Task: estimate the r²SCAN result for a-(ZnO)0.655(In2O3)0.13(WO3)0.215 (remark: a learned potential made the glass).
Answer: static relative permittivity 14.7